* Sn₂MnTe₄(100) slab (No. 12), t_film = 6.8 Å: HSE12 largest atomic spin magnetic moment 4.367 μB
* tungsten diarsenide (No. 12), Ru substitutional on W (Ru_W), 1-in-12 replacement: PET-MAD-S 1.6 (machine-learned potential) substitution energy 0.0 eV
* K₂LiCrF₆ (No. 225), Pt substitutional on Cr (Pt_Cr), 1-in-4 replacement: HSE06 computed largest E_g near the Fermi energy 2.865 eV, computed energy gap between occupied and unoccupied states 2.865 eV, net spin magnetization integrated over the cell 10 μB, largest atomic spin magnetic moment 2.857 μB
* Al₂GeO₅ (No. 63): r2SCAN hole effective mass (harmonic mean over directions) 2.081 m_0
* BaAgSF(100) slab (No. 129), t_film = 8.4 Å: BEEF-vdW computed smallest direct gap 1.400 eV
* Hf₃Cu₆Ga₅ (No. 12), neutral Cu monovacancy (V_Cu) (6-fold site), 28-atom simulation cell, with respect to the elemental phases: PBEsol formation enthalpy 0.9 eV
* BeCdHgS₃(11-20) slab (No. 156), t_film = 7.8 Å: HSE06 VBM depth below vacuum 6.4 eV
* FeCo₂PtNi₄ (No. 99), neutral Pt on the Ni site (Pt_Ni) (next to 4 Co, 4 Ni and 4 Pt), 32-atom simulation cell, with respect to the elemental phases: r2SCAN (remark: doubtful: it includes the strain energy of another functional's geometry) formation enthalpy 0.4 eV
* Sc6MnAs2 (P-62m), (10-10) surface, 6.2 Å film: PBEsol electron work function 3.1 eV
* Pt₅Se₉Te (No. 156), neutral Se monovacancy (V_Se) (site 7 of 9), 45-atom simulation cell: GFN1-xTB (tight binding) density of states N(E) averaged over approximately E_F ± 0.4 eV 0.336 states/eV per atom
* rhombohedral lanthanum aluminium oxide, Ag substitutional on Al (Ag_Al), 1-in-8 replacement: r2SCAN net spin magnetization integrated over the cell 2 μB, largest atomic spin magnetic moment 0.836 μB
* Ca3Cu3Zn8 (C2/m), neutral Zn vacancy (5-fold site), 28-atom cell: r2SCAN density of states N(E) averaged over approximately E_F ± 0.4 eV 0.413 states/eV per atom
* SrAu2ZnGa (I-4m2), (100) surface, 12.9 Å film: PBEsol computed band gap 0.0 eV
* Co₂AgAl (No. 187): PBEsol+DMFT largest local d moment surviving at long times in the paramagnet 0.635 μB, largest instantaneous d-shell magnetic moment 1.547 μB, ratio of the quasiparticle effective mass to the band mass 2.085
* Ti₃Mo₁₃ (No. 38), Nb substitutional on Mo (Nb_Mo) (site 6 of 7), 1-in-26 replacement: vdW-DF3-opt2 density of states N(E) averaged over approximately E_F ± 0.4 eV 0.652 states/eV per atom
* La₃Cu₂Zn₇ (No. 12), Au substitutional on Cu (Au_Cu), 1-in-6 replacement: SCAN+rVV10 density of states N(E) averaged over approximately E_F ± 0.4 eV 0.544 states/eV per atom
* Mn4C (Pm-3m), neutral Mn vacancy (12-fold site), 40-atom cell, C-rich: SevenNet-l3i5 (machine-learned potential) formation enthalpy 0.7 eV
* BaSbAsO₆(11-20) slab (No. 149), t_film = 7.7 Å: HSE06 computed band gap 4.3 eV
* Cs₂SnCl₂I₂(100) slab (No. 139), t_film = 5.5 Å: HSE06 VBM depth below vacuum 5.6 eV
* Cd₂ZnSe₃ (No. 156), Ag substitutional on Cd (Ag_Cd) (site 2 of 2), 1-in-8 replacement: HSE06 (remark: doubtful: it includes the strain energy of another functional's geometry) substitution energy 2.1 eV
* HfZrNb4Mo2B8 (P2/m): TASK computed band gap 0.0 eV
* InGa₄P₄As (No. 44), Sn substitutional on Ga (Sn_Ga) (site 3 of 4), 1-in-12 replacement: r2SCAN substitution energy 1.9 eV
* Ga₂B₃P₅ (No. 8): PET-OMat-S (machine-learned potential) volume 15 A^3/atom
* In₅AlPSb₅ (No. 1), neutral interstitial O atom (Oᵢ), 36-atom simulation cell: HSE06 computed largest E_g near the Fermi energy 0.565 eV, computed energy gap between occupied and unoccupied states 0.565 eV